Computed values

Ru (Fm-3m), Al on Ru's site at the coherent twin boundary on (111)
functional: RPBE on r2SCAN geometries
remark: not checked against measurements; the reference site may not be converged
E_seg at the site nearest the fault plane, negative for binding: 0.082 eV
segregation energy at the lowest-energy site near the fault (negative = bound): -0.063 eV

CSi (P63mc, hexagonal), substitutional S on the Si site at the (5,3) triple Shockley stacking fault on the (0001) plane, 4H polytype, Zhdanov numbers counted towards the Si face, charge 0
functional: PBEsol on rescaled r2SCAN geometries (VASP)
remark: not checked against measurements; a lower structure may be missing
ΔE_seg = E(site nearest fault plane) − E(bulk cubic site): -0.151 eV